DFT results

Task: estimate the r2SCAN with spin–orbit coupling result for positive charge carriers (holes) in Bi1 Ca4 N1 Te1 (Cmcm) (remark: The undoped crystal's own electrons and holes change the coefficient by 10 μV/K or more up to 10¹⁸ per cm³ at 900 K, and the second set's often at heavier doping and lower temperature too. Those values hang on the gap, and on giving electrons and holes the same relaxation time. r2SCAN usually makes a gap too narrow. HSE06 gives these bands a gap of 0.87 eV).
Answer: Seebeck coefficient S at T = 300 K and doping concentration 1e+18 cm⁻³ 324 uV/K, Seebeck coefficient S at T = 300 K and doping concentration 1e+19 cm⁻³ 153 uV/K and Seebeck coefficient S at T = 300 K and doping concentration 1e+20 cm⁻³ 67 uV/K

Task: estimate the r2SCAN with spin–orbit coupling result for conduction electrons in C12H14O16Zn3 (P-1) (remark: The electrons are so heavy that they may hop rather than move in bands, which the calculation assumes).
Answer: Seebeck coefficient S at T = 300 K and doping concentration 1e+18 cm⁻³ -736 uV/K, Seebeck coefficient S at T = 300 K and doping concentration 1e+19 cm⁻³ -538 uV/K, Seebeck coefficient S at T = 300 K and doping concentration 1e+20 cm⁻³ -339 uV/K and Seebeck coefficient S at T = 300 K and doping concentration 1e+21 cm⁻³ -135 uV/K